DFT results

Formula  Symmetry  Case  Functional  Remark  Result
Au2NiMg3  No. 123  -  LAK  -  density of states within about 0.2 eV of the Fermi level 0.346 states/eV per atom
FeAc2NaS6  No. 225  -  DFT-PBEsol  -  density of states within about 0.2 eV of the Fermi level 0.664 states/eV per atom; spin polarisation near the Fermi level -51.92 %; shear modulus (Hill average) 9.74 GPa; Young's modulus (Hill average) 27.99 GPa; elastic constant C11 117.2 GPa; elastic constant C12 51.99 GPa
In2PdF5  No. 123  (001) plane strained biaxially by +2%, remaining dimensions unchanged  LAK  -  density of states within about 0.2 eV of the Fermi level 0.067 states/eV per atom
ZrHf2Se3Te3  No. 156  -  hybrid DFT (HSE06)  -  density of states within about 0.2 eV of the Fermi level 0.111 states/eV per atom
Ba3O  Cmme  -  hybrid DFT (HSE06)  -  density of states within about 0.2 eV of the Fermi level 0.880 states/eV per atom; shear modulus (Hill average) 5.22 GPa; Young's modulus (Hill average) 13.18 GPa; Poisson's ratio (Hill average) 0.261; longitudinal speed of sound in a polycrystal 2.260 km/s; transverse speed of sound in a polycrystal 1.284 km/s
Ni3CoGe2  No. 99  under biaxial strain of +2.4% in the (001) plane  DFT (LDA)  -  density of states within about 0.2 eV of the Fermi level 0.728 states/eV per atom
ZrNbMn4  F-43m  spins parallel  rev-vdW-DF2  -  density of states within about 0.2 eV of the Fermi level 1.313 states/eV per atom; spin polarisation near the Fermi level 11.36 %; largest spin moment on one atom 0.748 μB
Pt3Mo  No. 221  -  hybrid DFT (HSE06)  -  density of states within about 0.2 eV of the Fermi level 0.556 states/eV per atom; spin polarisation near the Fermi level 72.33 %; shear modulus (Hill average) 109.3 GPa; Young's modulus (Hill average) 289.0 GPa; elastic constant C11 366.1 GPa; elastic constant C12 223.4 GPa
ZrTi3Si3Ge  Pm  +1.8% shear strain between [100] and [010]  DFT-PBEsol  -  density of states within about 0.2 eV of the Fermi level 0.373 states/eV per atom; energy relative to the unstrained cell 1.306 meV/atom; shear stress 1.492 GPa
Ru2Ta  No. 181  2 GPa  DFT-PBEsol  -  density of states within about 0.2 eV of the Fermi level 1.167 states/eV per atom
Li8Cu  No. 139  -  BEEF-vdW  -  density of states within about 0.2 eV of the Fermi level 0.451 states/eV per atom
In2Pd3  No. 164  -  DFT-PBEsol  -  density of states within about 0.2 eV of the Fermi level 0.458 states/eV per atom; elastic constant C11 146.6 GPa; elastic constant C12 142.2 GPa; elastic constant C13 76.14 GPa; elastic constant C33 220.8 GPa; elastic constant C44 25.94 GPa
orthorhombic CuSrO2  -  +2% [010] uniaxial strain, lateral dimensions fixed  DFT (r2SCAN)  -  density of states within about 0.2 eV of the Fermi level 0.354 states/eV per atom; spin polarisation near the Fermi level -71.30 %; largest spin moment on one atom 0.567 μB; energy relative to the unstrained cell 3.241 meV/atom; uniaxial stress, positive in tension 3.787 GPa
TiRh3  Pm-3m  +3.6% biaxial strain in the (110) plane  DFT-PBEsol  doubtful: the k-mesh, or the interpolation on it, may be too coarse  density of states within about 0.2 eV of the Fermi level 1.024 states/eV per atom
ordered Zn0.5Cd0.5As4  No. 2  -  hybrid DFT (HSE06)  -  density of states within about 0.2 eV of the Fermi level 0.022 states/eV per atom
ordered TiMnIrGa0.5Al0.5  No. 115  -  BLYP  -  density of states within about 0.2 eV of the Fermi level 0.829 states/eV per atom; spin polarisation near the Fermi level -89.09 %; largest spin moment on one atom 1.094 μB